Crystal  Symmetry  Functional  Volume per atom [Å³/atom]
Al<sub>2</sub>As<sub>3</sub>Ga<sub>2</sub>P  #160  PET-OMAD-S (machine-learned potential)  22.2